V$_{3}$Mn$_{2}$Co (110) surface (space group #123), 8.1 Å film by PBEsol -> net moment 0.05 μB per atom
RbMoPO₅Cl (space group #129), (100)-oriented surface, d_slab = 9.7 Å by r2SCAN -> net moment 0.11 μB per atom
manganese monogermanide (10-10) surface (space group #191), 15.9 Å film by r2SCAN+rVV10 -> net moment 1.26 μB per atom
GdPtSi (110) surface (space group #109), 7.2 Å film by r2SCAN -> net moment 2.44 μB per atom
Ta$_{5}$Mo$_{4}$Co, (110) film, about 9 Å thick, with Ru for the outermost Co by r2SCAN -> net moment 0.09 μB per atom
CrAg8 (space group I4/mmm), (001) surface, 8.1 Å film by LDA -> net moment 0.51 μB per atom
MnCoFe$_{3}$Ni$_{3}$ (space group #107) by HSE06 -> net moment 2.15 μB per atom
MnRh2Sb (space group I4/mmm) by HSE06 -> net moment 1.16 μB per atom
CuNiO$_{2}$ (100) surface (space group #12), 12.1 Å film by r2SCAN (remark: doubtful) -> net moment 0.25 μB per atom
MnFe$_{3}$PtNi$_{3}$ (space group #44) by r2SCAN -> net moment 1.90 μB per atom
MnNi$_{3}$ (0001) surface (space group #194), 8.1 Å film by HSE06 -> net moment 1.60 μB per atom
Ni4Zn, (110) film, about 12 Å thick ({210} on the underlying cubic axes), with Co for the outermost Ni by r2SCAN -> net moment 0.61 μB per atom
Eu4Zn7CuGa8 (space group I-42m) by HSE06 (remark: not the ground state) -> net moment 1.41 μB per atom
Fe$_{7}$Ga$_{3}$ (space group #12) by PBEsol -> net moment 1.53 μB per atom
NiAgF2 (space group R-3m), (11-20) surface, 7.3 Å film by HSE06 -> net moment 0.49 μB per atom
Ti$_{4}$Fe$_{2}$As$_{3}$, (010) film, about 11 Å thick ({10-10} on the underlying hexagonal axes), with Zr for the outermost Ti by PBEsol -> net moment 0.35 μB per atom